Computed values

Formula & Space group & System & Functional & Result \\
\hline
CaAuSb & F-43m & - & r2SCAN & shear modulus 31 GPa; Young's modulus 80 GPa \\
3R-copper gallium oxide & - & - & r2SCAN & formation energy -1.5 eV/atom \\
tetragonal calcium tetraboride & P4/mbm & (111)-oriented surface & r2SCAN+rVV10 & surface energy 2.1 J/m2 \\
TiNb2C & Cmmm & (021) surface & r2SCAN+rVV10 & work function 4.5 eV \\
tetragonal magnesium iridium boride (MgIr$_4$B$_4$) & P4$_2$/n & (310)-oriented surface & r2SCAN & surface energy 1.6 J/m2 \\
monoclinic calcium thulium selenide (CaTm$_2$Se$_4$) & P2/m & - & HSE06 & formation energy -2.1 eV/atom \\
hexagonal hafnium gallium nitride (Hf$_2$GaN) & P6$_3$/mmc & single copper impurity atom & PBEsol & heat of solution of Cu 0.70 eV; heat of solution of Cu at saturation 0.91 eV; change of volume by one atom of Cu -0.5 Å³; excess of the heat at saturation over that from the element 0.21 eV \\
Au(TeO3)Br & P-1 & - & r2SCAN+rVV10 & hole self-trapping energy 0.16 eV; depth of the self-trapped hole's level 0.62 eV \\
tetragonal CdBeSi$_2$P$_4$ & I$\bar{4}$2m & - & r2SCAN+rVV10 & mean surface energy of the equilibrium shape 1.05 J/m²; share of the equilibrium shape on its main form of face 55 %; flatness of the equilibrium shape 1; elongation of the equilibrium shape 1; sphericity of the equilibrium shape 0.95; formation energy of a 5 nm particle -0.138 eV per atom \\
rhombohedral rubidium scandium sulfide (RbScS$_2$) & R$\bar{3}$m & - & r2SCAN+rVV10 & formation energy -2.0 eV/atom \\
monoclinic scandium hafnium nitride (Sc$_2$Hf$_2$N$_3$) & C2/m & - & r2SCAN & bulk modulus 190 GPa \\
tetragonal potassium sodium oxide (KNaO) & P4/nmm & (101)-oriented surface & r2SCAN & surface energy 0.4 J/m2 \\